Calculated properties

formula & symmetry & system & measured & theory & result \\
\hline
H$_4$SnNCl$_3$ & R3 & - & - & HSE06 & density 2.164 g/cm³; mean distance to the nearest neighbour 1.604 Å; lattice constant a 7.419 Å; lattice constant c 11.74 Å; mean distance from the Cl site to its first shell of neighbours 2.245 Å \\
Cu$_2$InSn & Pmc2$_1$ & - & - & r²SCAN & density 8.424 g/cm³; mean distance to the nearest neighbour 2.604 Å; lattice constant a 4.107 Å; lattice constant b 5.241 Å; lattice constant c 6.606 Å; shortest distance from Sn to another atom 2.699 Å \\
MgCd$_2$Sn$_2$Se$_5$ & R3m & R3m-type order, 30% pairs of dissimilar atoms & - & r²SCAN & density 6.038 g/cm³; mean distance to the nearest neighbour 2.873 Å; lattice constant a 4.087 Å; lattice constant c 100.5 Å \\
MnRu2In3 & P4/mmm & - & - & PBEsol & density 10.21 g/cm³; mean distance to the nearest neighbour 2.744 Å; lattice constant a 3.241 Å; lattice constant c 9.318 Å; mean distance from the Ru site to its 14 nearest neighbours 2.952 Å \\
Nb7Si & I4/mmm & - & - & r²SCAN & density 8.089 g/cm³; mean distance to the nearest neighbour 2.819 Å; lattice constant a 4.641 Å; lattice constant c 12.93 Å; mean distance from the Nb site to its first shell of neighbours 2.959 Å \\
CuTlSe$_2$ & P$\bar{4}$m2 & - & CuTlSe2 (chalcopyrite, L.T., I-42d): density 7.11 g/cm³ & r²SCAN & density 6.865 g/cm³; mean distance to the nearest neighbour 2.493 Å; lattice constant a 4.195 Å; lattice constant c 5.854 Å; mean distance from the Se site to its 4 nearest neighbours 2.566 Å \\
ZrNb$_3$C$_2$P$_2$ & P3m1 & - & - & r²SCAN & density 6.703 g/cm³; mean distance to the nearest neighbour 2.333 Å; lattice constant a 3.335 Å; lattice constant c 11.72 Å; mean distance from the Zr site to its 3 nearest neighbours 2.304 Å \\
SrFe$_2$ZrO$_6$ & P4/mmm & - & - & PBEsol & density 6.279 g/cm³; mean distance to the nearest neighbour 1.999 Å; lattice constant a 3.706 Å; lattice constant c 7.441 Å; mean distance from the Fe site to its 6 nearest neighbours 1.871 Å \\
In$_2$B$_2$Al$_3$Sb$_7$ & R3m & - & - & r²SCAN & density 5.053 g/cm³; mean distance to the nearest neighbour 2.544 Å; lattice constant a 4.264 Å; lattice constant c 74.17 Å; mean distance from the B site to its 4 nearest neighbours 2.482 Å \\
Na$_2$ZrSeO$_6$ & R$\bar{3}$ & - & - & PBEsol & density 4.668 g/cm³; mean distance to the nearest neighbour 1.945 Å; lattice constant a 5.394 Å; lattice constant c 13.22 Å; mean distance from the Se site to its 6 nearest neighbours 1.802 Å \\
SrReF$_6$ & R$\bar{3}$ & - & - & PBEsol & density 3.988 g/cm³; mean distance to the nearest neighbour 2.009 Å; lattice constant a 6.073 Å; lattice constant c 15.17 Å; mean distance from the Sr site to its 6 nearest neighbours 2.395 Å \\
Fe$_4$GaAl$_5$ & P4/mmm & ↑↓↑↓ spin stacking of (100) planes & - & PBEsol & density 5.806 g/cm³; mean distance to the nearest neighbour 2.469 Å \\